Computed values

## La₆GeBi₂Te₃ (C2/m, no. 12), neutral La interstitial (Laᵢ), 36-atom cell, μi = μi(pure element)
r2SCAN results
ΔEf: 3.02 eV

## Mn₂ZnC (R3m, no. 160)
HSE06 results
theoretical band gap Eg: 0.00 eV

## MgPtIn (F4̄3m, no. 216), (110)-oriented surface, film thickness 8.9 Å
mBEEF results
theoretical band gap Eg: 0.00 eV

## Hf₂Mo₃Si₄ (P2₁/c, no. 14)
vdW-DF3-opt2 results
remark: doubtful: it includes the strain energy of another functional's geometry
ΔHf: -0.63 eV atom⁻¹

## La₃Ru₂Cu₄ (C2/m, no. 12), (001)-oriented surface, film thickness 8.0 Å
PBEsol results
average DOS within approximately ±0.2 eV of the Fermi level: 0.460 states/eV per atom

## La₂Pd₅PtGa (Cm, no. 8)
MACE-MPA-0 (machine-learned potential) results
bulk elastic modulus: 105 GPa

## Y₄Sn₃ (I4̄3d, no. 220), neutral Y-site vacancy (V_Y), periodic cell with 28 atoms
r²SCAN+SOC results
average DOS within approximately ±0.4 eV of the Fermi level: 0.466 states/eV per atom

## HfVO₄ (P2/c, no. 13), (010)-oriented surface, film thickness 10.2 Å
PBEsol results
vacuum work function: 5.04 eV

## Re₂SSeTe₂ (P1̄, no. 2), 2D form, layer count 1
HISS results
electron affinity χ: 3.88 eV

## Y₄RuCu₂Zn (R3̄m, no. 166)
r²SCAN+D3(BJ) results
average DOS within approximately ±0.2 eV of the Fermi level: 0.638 states/eV per atom

## AgCuIn4 (Cccm), Pd substituting for Cu, 1 in 6
r2SCAN results
remark: doubtful
average DOS within approximately ±0.4 eV of the Fermi level: 0.343 states/eV per atom

## CrNiP (P6̄2m, no. 189), neutral Ni on the Cr site (Ni_Cr), periodic cell with 27 atoms
mBEEF results
average DOS within approximately ±0.4 eV of the Fermi level: 0.493 states/eV per atom
spin polarization around the Fermi energy: 16.83 %
M_tot per cell: 22.26 μ_B
maximum local spin moment: 2.977 μ_B

## Sn5Te6 (C2/m)
HSEsol results
theoretical band gap Eg: 0.00 eV

## CaHF (Pmc2₁, no. 26)
N12 results
alloy formation enthalpy from the Pnma parent compounds CaF₂ and CaH₂: 30.48 meV/atom

## La2Pd6In (P-3m1), (10-11) surface, 15.5 Å film
PBEsol results
surface energy γ: 1.20 J m⁻²

## Hf₃Co₂Ga₄ (P6̄, no. 174), Sn on the Ga site (Sn_Ga) (9-fold site), Sn doping level: 12.5%
HSE06 results
average DOS within approximately ±0.4 eV of the Fermi level: 0.293 states/eV per atom